r2SCAN gives interstitial hydrogen in amorphous indium gallium zinc oxide (In:Ga:Zn = 10:1:1) (in charge state -1, bonded as H–O(In)2 with O–In distances 2.08, 2.12 Å, next O 1.61 Å from H) (remark: a learned potential made the glass; this method's wavenumbers just missed their lab check) a harmonic O–H stretch wavenumber of 2830 cm⁻¹, a bond length d(O-H) of 1.008 Å and a q_Bader(H) of 0.62 e.

r2SCAN predicts that interstitial H in amorphous InGaZnO4 of low density (4.75 g/cm³) (charge +1, as a hydroxyl whose O is bonded to Ga at 1.91 Å, Ga at 1.94 Å, with the next O 2.77 Å from H) (remark: a learned potential made the glass; this method's wavenumbers just missed their lab check) has a harmonic O–H stretch wavenumber of 3804 cm⁻¹, a bond length d(O-H) of 0.963 Å and a q_Bader(H) of 0.61 e.

r2SCAN gives interstitial H in amorphous In-Ga-Zn oxide (In:Ga:Zn = 2:3:1) (charge +1, as a hydroxyl whose O is bonded to Ga at 1.90 Å, In at 2.09 Å, with the next O 1.67 Å from H) (remark: a learned potential made the glass; this method's wavenumbers just missed their lab check) a harmonic O–H stretch wavenumber of 3276 cm⁻¹, a bond length d(O-H) of 0.983 Å and a q_Bader(H) of 0.63 e.

r2SCAN predicts that interstitial H in amorphous Ga-Zn oxide (Ga:Zn = 1:5) (charge +1, as a hydroxyl whose O is bonded to Zn at 1.92 Å, Zn at 2.08 Å, Zn at 2.09 Å, with the next O 1.69 Å from H) (remark: a learned potential made the glass; this method's wavenumbers just missed their lab check) has a harmonic O–H stretch wavenumber of 2979 cm⁻¹, a bond length d(O-H) of 1.003 Å and a q_Bader(H) of 0.63 e.

r2SCAN gives interstitial hydrogen in amorphous indium gallium zinc oxide (In:Ga:Zn = 4:2:3) (in charge state -1, bonded as H–O(Zn)(In)2 with O–Zn 2.12 Å and O–In 2.22, 2.38 Å, next O 1.88 Å from H) (remark: a learned potential made the glass; this method's wavenumbers just missed their lab check) a harmonic O–H stretch wavenumber of 3528 cm⁻¹, a bond length d(O-H) of 0.975 Å and a q_Bader(H) of 0.60 e.

r2SCAN predicts that interstitial H in amorphous In-Ga-Zn oxide (In:Ga:Zn = 1:3:6) (charge -1, as a hydroxyl whose O is bonded to Zn at 1.96 Å, Zn at 2.01 Å, with the next O 2.52 Å from H) (remark: a learned potential made the glass; this method's wavenumbers just missed their lab check) has a harmonic O–H stretch wavenumber of 3551 cm⁻¹, a bond length d(O-H) of 0.969 Å and a q_Bader(H) of 0.53 e.

r2SCAN predicts that amorphous gallium zinc oxide (Ga:Zn = 1:1 in atomic ratio) with interstitial hydrogen (charge +1, hydroxyl configuration, O coordinated to Ga at 1.86 Å and Zn at 1.97 Å, second-nearest O to H at 1.75 Å) (remark: a learned potential made the glass; this method's wavenumbers just missed their lab check) has a harmonic O–H stretch wavenumber of 3292 cm⁻¹, a bond length d(O-H) of 0.986 Å and a q_Bader(H) of 0.62 e.

r2SCAN gives amorphous gallium zinc oxide (Ga:Zn = 1:2 in atomic ratio) with interstitial hydrogen (in charge state +1, bonded as H–O(Zn)2 with O–Zn distances 1.87, 1.93 Å, next O 1.85 Å from H) (remark: a learned potential made the glass; this method's wavenumbers just missed their lab check) a harmonic O–H stretch wavenumber of 3572 cm⁻¹, a bond length d(O-H) of 0.972 Å and a q_Bader(H) of 0.62 e.

r2SCAN predicts that interstitial H in amorphous In-Ga-Zn oxide (In:Ga:Zn = 1:4:1) (charge -1, as a hydroxyl whose O is bonded to Ga at 1.96 Å, In at 2.26 Å, with the next O 1.68 Å from H) (remark: a learned potential made the glass; this method's wavenumbers just missed their lab check) has a harmonic O–H stretch wavenumber of 3125 cm⁻¹, a bond length d(O-H) of 0.993 Å and a q_Bader(H) of 0.62 e.

r2SCAN gives interstitial H in amorphous In-Zn oxide (In:Zn = 5:1) (charge +1, as a hydroxyl whose O is bonded to Zn at 1.98 Å, Zn at 2.12 Å, In at 2.21 Å, with the next O 1.53 Å from H) (remark: a learned potential made the glass; this method's wavenumbers just missed their lab check) a harmonic O–H stretch wavenumber of 2529 cm⁻¹, a bond length d(O-H) of 1.026 Å and a q_Bader(H) of 0.62 e.

r2SCAN gives amorphous gallium zinc oxide (Ga:Zn = 5:1 in atomic ratio) with interstitial hydrogen (q = -1, hydroxyl, d(O–Ga) = 2.06, 2.17 Å, d(O–Zn) = 2.17 Å, d(H···O) = 2.3 Å to the next O) (remark: a learned potential made the glass; this method's wavenumbers just missed their lab check) a harmonic O–H stretch wavenumber of 3766 cm⁻¹, a bond length d(O-H) of 0.964 Å and a q_Bader(H) of 0.57 e.

r2SCAN predicts that amorphous indium gallium oxide (In:Ga = 1:1 in atomic ratio) with interstitial hydrogen (in charge state -1, bonded as H–O(In)2 with O–In distances 2.12, 2.17 Å, next O 2.31 Å from H) (remark: a learned potential made the glass; this method's wavenumbers just missed their lab check) has a harmonic O–H stretch wavenumber of 3682 cm⁻¹, a bond length d(O-H) of 0.969 Å and a q_Bader(H) of 0.59 e.

r2SCAN gives amorphous indium zinc oxide (In:Zn = 1:3 in atomic ratio) with interstitial hydrogen (q = +1, O–H group with O–Zn = 1.97, 2.07, 2.15 Å and H···O = 1.67 Å to the next O) (remark: a learned potential made the glass; this method's wavenumbers just missed their lab check) a harmonic O–H stretch wavenumber of 2916 cm⁻¹, a bond length d(O-H) of 1.006 Å and a q_Bader(H) of 0.62 e.

r2SCAN predicts that H interstitial defect in amorphous In2O3 (q = +1, O–H group with O–In = 2.11, 2.20, 2.33 Å and H···O = 2.34 Å to the next O) (remark: a learned potential made the glass; this method's wavenumbers just missed their lab check) has a harmonic O–H stretch wavenumber of 3618 cm⁻¹, a bond length d(O-H) of 0.974 Å and a q_Bader(H) of 0.61 e.

r2SCAN gives interstitial H in amorphous In-Ga-Zn oxide (In:Ga:Zn = 1:3:2) (charge +1, as a hydroxyl whose O is bonded to Zn at 1.97 Å, In at 2.11 Å, with the next O 1.89 Å from H) (remark: a learned potential made the glass; this method's wavenumbers just missed their lab check) a harmonic O–H stretch wavenumber of 3345 cm⁻¹, a bond length d(O-H) of 0.985 Å and a q_Bader(H) of 0.62 e.

r2SCAN gives H interstitial defect in amorphous Ga2O3 (in charge state -1, bonded as H–O(Ga)2 with O–Ga distances 1.82, 2.04 Å, next O 2.0 Å from H) (remark: a learned potential made the glass; this method's wavenumbers just missed their lab check) a harmonic O–H stretch wavenumber of 3478 cm⁻¹, a bond length d(O-H) of 0.979 Å and a q_Bader(H) of 0.63 e.